Simulation summary

Within hybrid DFT (HSE06), the (110) face of Nb3Ni2 (No. 139) (4.5 Å film) (remark: doubtful: it includes the strain energy of another functional's geometry) is found to have a surface formation energy of 2.16 J m-2.

Within HSE12, ordered HgS0.75Te0.25 (No. 31) is found to have a calculated energy gap of 0.54 eV.

The (101) face of Rb2PoCl6 (No. 87) (17.9 Å film) was studied in hybrid DFT (HSE06), where its calculated energy gap equals 4.34 eV.

Within PET-OMat-S (machine-learned potential), Nb(Ti) (next to 3 C and 3 N) in Ti2Mo2CN3 (No. 156) (1 in 8) is found to have a substitutional energy of 1.16 eV.

The (101) face of PtSe (No. 84) (9.6 Å film) was studied in DFT (r2SCAN), where its mean nearest-neighbour (NN) spacing equals 2.401 angstrom, its slab thickness d between the centres of the outermost atoms equals 8.957 angstrom and its minimum interatomic distance equals 2.331 angstrom.

Within r²SCAN+SOC, Ti(Zr) in ZrTa3C4 (No. 47) (1 in 4) is found to have a substitutional energy of -0.13 eV.

Within AM05, Nb substituting for Se in Li4SeO5 (C2/c) (1 in 4) (remark: doubtful: the moment doesn't fit the electron count, so bands are partly filled on this k-mesh) is found to have a net spin magnetic moment per cell of 0.754 μB and a maximum spin magnetic moment on a single atom of 0.087 μB.

Within TPSS, BaAsP2 (No. 2) (remark: doubtful: it includes the strain energy of another functional's geometry) is found to have an alloy formation enthalpy from the C2/m parent compounds BaP3 and BaAs3 of 14.90 meV atom⁻¹.